Calculated properties

crystal; space group; case; method; remark; result
the fcc Cu(111) / 4 atomic planes of rock-salt ZrN(001) / fcc Cu(111) junction; -; listed from the bottom up, matched at 15:8:15 surface cells, strained by up to 1.7%, close-packed rows parallel, the two leads aligned; RPBE; "the same calculation in r2SCAN missed its lab check; an idealized interface"; adhesion energy between the ZrN and the upper Cu 1.00 J/m2
an extra O atom in amorphous W2N; -; in one cell, at the highest saddle of the easiest endless path, with nearby atoms W 1.96, W 2.03, W 2.05 Å away, without zero-point energy; PBEsol on rescaled r2SCAN geometries; "not checked against measurements; a cell of the glass isn't fully settled; one hop may have a higher saddle; for H in metallic glasses such barriers are mostly above the measured ones; a learned potential made the glass"; "permeation activation energy (per atom, referenced to gas-phase triplet O2) -0.99 eV; energy barrier to diffusion E_diff 2.03 eV"
Ir(111) with a quarter monolayer of O adsorbed at fcc hollows in a (2×2) pattern; -; "Cl atom (in CH3AlCl; bonded to Al) of reacted AlMe2Cl (split into CH3AlCl (on Ir and O) and CH3 (on O)), coverage 0.98 per nm²"; r2SCAN+rVV10; other products may be lower; "bond distance R(Cl–Al) 2.11 Å; z coordinate relative to the highest non-hydrogen atom of the slab without adsorbate 2.6 Å"
low-density a-InGaZnO4 (ρ = 5.53 g/cm³); -; "O atom (bonded to 1 Ga and 2 Zn; 3.08 Å from the defect) at an O vacancy (charge +2; the missing O was bonded to 1 In and 2 Ga; nearest metals In at 2.1 Å, Ga at 2.6 Å, Ga at 2.6 Å, In at 3.3 Å and Zn at 3.4 Å)"; DFT-r2SCAN; "such values missed their lab check; a learned potential made the glass"; "¹⁷O quadrupolar coupling constant C_Q 5.60 MHz; quadrupolar asymmetry parameter ηQ 0.71"
amorphous oxide of In and Ga in the atomic ratio 1:1; -; "O atom (bonded to 1 In and 2 Ga; 3.16 Å from the defect) at an O vacancy (charge +2; the missing O was bonded to 1 In and 2 Ga; nearest metals Ga at 1.9 Å, In at 2.5 Å, Ga at 2.7 Å, In at 3.4 Å and Ga at 3.5 Å)"; HSE06 on r2SCAN geometries; "such values missed their lab check; a learned potential made the glass; includes a lasting rearrangement of the glass"; ¹⁷O quadrupolar coupling constant C_Q 4.45 MHz
H2O/F⁻ ligand exchange in water ([AlF5(H2O)]²⁻ → [AlF6]³⁻); -; -; ωB97M-V/C-PCM//B3LYP-D4 with no outer waters; the same calculation in ωB97M-V/SMD missed its lab check; base-10 logarithm of the binding constant K at 25 °C 4.1
a-SiO2 with an OH site density of 4.1 sites/nm²; -; (3-aminopropyl)triethoxysilane adsorbed, 1.45 nm² cell; r2SCAN+rVV10; "one patch of a glass that a learned potential made; the slab has a lower form"; "change in surface dipole moment per simulation cell upon adsorption (positive when its positive end faces outward) 0.39 e Å; ZPE correction to E_ads 0.11 eV; ΔS_ads (harmonic, 250 °C, 1 bar) -261 J/(mol K)"
SiC; P63mc; cleavage through a sheet of interstitial H in the (0001) plane, 4H polytype, 24.4 H per nm² or 2 per primitive cell of the plane, neutral cell, cut between atomic planes 1.89 Å apart, with Si outermost on one side and C on the other; DFT-r2SCAN; "the guests by themselves already part the crystal; on a k-mesh that may miss the band edges"; calculated energy gap Eg with the separation across the cleavage plane rigidly increased by 2.2 Å 2.82 eV
alpha-AlF3; R-3c, rhombohedral; Si at the Al position (Si_Al), in the growth that favours it most, with chemical potentials relative to the elements of 0 eV for Si and -2.8 eV for Al; r2SCAN with HSE06 band edges; not checked against measurements; "formation energy at the VBM for charge state +1 -5.58 eV; formation energy at the VBM for charge state 0 3.82 eV; formation energy at the VBM for charge state -1 12.01 eV; energy of defect formation with the Fermi level at the gap centre -0.32 eV"
shorted FeCAP made of (111)-oriented Pca21 Hf0.5Zr0.5O2 and Ru(0001) electrodes; -; 6 cation planes thick, ordered alloy, hcp Ru strained to fit the film, abrupt single-domain model, polarization counted from cubic fluorite, polarized from bottom to top, with one O vacancy just under cation plane 6 from the bottom (by its place in the cubic fluorite), on a site that is threefold in the bulk, one per 45 Å², neutral cell; LDA on r2SCAN+rVV10 geometries; not checked against measurements; VFE (uncorrected, relative to O2 at 0 K) 5.04 eV
monoclinic As2Se3; P21/c, monoclinic; Ge at the As position (Ge_As), on the 4e site with 3 Se neighbours at a mean 2.42 Å, with the pure elements as reservoirs; r2SCAN+rVV10 with HSE06 band edges; not checked against measurements; "energy of defect formation with the Fermi level at the gap centre 0.21 eV; thermodynamically stable charge state at EF = E_VBM + Eg/2 -1 e"
gaseous ZrF; -; name: zirconium monofluoride; r2SCAN-D4//ωB97X-D3(BJ); "not checked against measurements; a ground state's spin is unsure"; "adiabatic IP 6.65 eV; EA_v 0.79 eV; adiabatic electron affinity (AEA) 0.85 eV"
gas-phase ion-pair formation e⁻ + Pt(acac)2 → Pt(acac)⁺ + acac⁻ + e⁻; -; acac: acetylacetonato; ωB97M-V//ωB97X-D3(BJ); not checked against measurements; thermochemical reaction threshold ΔE(0 K) 9.09 eV
isolated neutral Mo–Xe atom pair; -; lowest electronic state found, relative to the separate atoms; scalar-relativistic r2SCAN; not checked against measurements; "interatomic potential at 0.8 Å 650.4 eV; interatomic potential at 0.9 Å 417.7 eV; interatomic potential at 1 Å 277.3 eV; interatomic potential at 1.1 Å 187.0 eV; interatomic potential at 1.2 Å 126.9 eV; interatomic potential at 1.3 Å 87.61 eV"
a-InGaZnO (In:Ga:Zn = 1:1:4); -; "Zn atom (bonded to 4 O; 3.80 Å from the defect) at an O vacancy holding one H (charge -1; as H on metal; the missing O was bonded to 1 In, 1 Ga and 2 Zn; nearest metals Zn at 1.6 Å, In at 1.6 Å, Zn at 2.1 Å, Zn at 2.4 Å and Ga at 2.9 Å)"; LAK on r2SCAN geometries; "such values missed their lab check; a learned potential made the glass; it may ionize in a larger cell; metals trap two of the electrons, and in HSE06 such forms are almost never as stable as charge +1"; ⁶⁷Zn quadrupolar coupling constant C_Q 19.5 MHz
F interstitial in amorphous In-Zn-O (In:Zn = 1:2); -; at a site where it rests at charge -1 as a fluoride ion, with F bonded to In at 2.21 Å, In at 2.26 Å, Zn at 2.28 Å, Fermi level at the conduction band minimum, against ½F2; DFT-r2SCAN; "a learned potential made the glass; not checked against measurements; one site in one model"; defect formation energy, q = -1 -2.81 eV